Simulation summary

Q: What does r²SCAN+rVV10 give for PbBi6PtI12 (R-3)?
A: The elastic constant C15 is -1.4 GPa.